DFT results

Compound; Symmetry; Method; First-step weight loss due to F2 release [%]
BeMnF6; P2_1/m; r2SCAN; 10.7